DFT results

compound	case	functional	electron affinity [eV]
TlI (thallium monoiodide)	free-standing 2D crystal, in-plane ε_xx = ε_yy = +3%	DFT-LDA	2.87
GeSnSe4	free-standing 2D crystal	DFT (PBE)	5.60
PbO2	sheet	PW91	6.83
HfS3	sheet	HSE06 hybrid DFT	4.53
SnSb2Te4	sheet, +0.75% biaxial strain in its plane	DFT-LDA	4.55
BiSbSeTe2	sheet	DFT (PBEsol)	4.50
PbCl2	sheet	DFT-LDA	4.54
HfZrSn4S12	sheet, +2% uniaxial strain along a shortest lattice vector	PBE0@PBE	5.01
SnGeO2	free-standing 2D crystal, uniaxial ε = +2.4% along the shortest lattice translation	HSEsol	2.34
MgPb2O3	sheet	PBE0@PBE	1.36
Ge2SSe	free-standing 2D crystal, in-plane ε_xx = ε_yy = -2.4%	DFT (PBE)	3.39
MoS2 (moly disulfide)	free-standing 2D crystal, uniaxial ε = +1% along the shortest lattice translation	DFT (PBE)	4.31
MoW3Se8	free-standing 2D crystal, in-plane ε_xx = ε_yy = +3%	DFT (PBE)	4.11
NaScI4	free-standing 2D crystal	DFT (PBE)	4.57
GeSe (germanium(II) selenide)	free-standing 2D crystal, in-plane ε_xx = ε_yy = +1.5%	r2SCAN meta-GGA	3.48
WO2 (tungsten(IV) oxide)	free-standing 2D crystal	DFT (PBE)	5.22